DFT results

Crystal  Space group  Theory  Formation energy [eV per atom]
TiMoS2Se2  P3m1  rev-vdW-DF2  -0.95